First-principles data

bare cubic TaN(100), distorted, surface Ta atom (bonded to 5 N, and to O of the adsorbate; 0.6 Å below the adsorbate-free surface's top heavy atom; one of 2 alike) beside reacted EtCOOH (split into C3H5O2 (on Ta) and H (on Ta)), coverage 0.65 per nm² by r2SCAN ΔSCF on r2SCAN+rVV10 geometries (remark: its lab check passed, but had no case like this; the thin slab distorts; the surface is metastable, as it has a lower form; the slab is probably too thin, so it may be 0.4 eV off; other products may be lower) -> core-level Ta 4f7/2 binding-energy shift (relative to the substrate's own line) -0.09 eV, initial-state part of the Ta 4f7/2 shift (relative to the substrate's own line) -0.21 eV, final-state (screening) part of the Ta 4f7/2 shift (relative to the substrate's own line) 0.12 eV